{"compound": "trigonal ordered MoS1.5Se0.5", "space_group": "P3m1", "method": "PET-MAD-S 1.6+D3(BJ) (machine-learned potential)", "average volume per atom [Å3/atom]": 18}